Simulation summary

Ti4Pt2C3 (R-3m, #166); r²SCAN; enthalpy of formation -0.91 eV atom⁻¹
Ti2Mo2GeC3 (P63/mmc, #194); r²SCAN; enthalpy of formation -0.57 eV atom⁻¹
Hf2GeSb (P63/mmc, #194); r²SCAN; enthalpy of formation -0.70 eV atom⁻¹
CaY2Rh2GeSi2 (Cmcm); r²SCAN; enthalpy of formation -1.01 eV atom⁻¹
Li2Mg2Hf3B10 (P3m1, #156); r²SCAN; enthalpy of formation -0.63 eV atom⁻¹
LaAg3Se3 (R-3, #148); r2SCAN+rVV10; enthalpy of formation -0.90 eV atom⁻¹
Ti3Cd2C2 (R-3m, #166); SCAN; enthalpy of formation -0.70 eV atom⁻¹
Y2AlCr2F15 (Pba2, #32); r²SCAN; enthalpy of formation -3.75 eV atom⁻¹
CsHf12RhZn3Bi4 (Amm2, #38); r2SCAN+rVV10; enthalpy of formation -0.30 eV atom⁻¹
Mg6Ti9N16 (R-3m, #166); r²SCAN; enthalpy of formation -1.56 eV atom⁻¹
CaLaN3 (Cmcm); r²SCAN; enthalpy of formation -0.97 eV atom⁻¹
TaCoNi2 (Amm2); r²SCAN; enthalpy of formation -0.26 eV atom⁻¹
Bi6Te2S (P-3m1, #164); r2SCAN+D4; enthalpy of formation -0.18 eV atom⁻¹
Li2Ba2SrCaSi2N6 (Cc); r²SCAN; enthalpy of formation -1.09 eV atom⁻¹
FrTh2As3 (P63/mmc, #194); r2SCAN+rVV10; enthalpy of formation -1.29 eV atom⁻¹
BaHf8C2N8 (P2/m, #10); r²SCAN; enthalpy of formation -1.71 eV atom⁻¹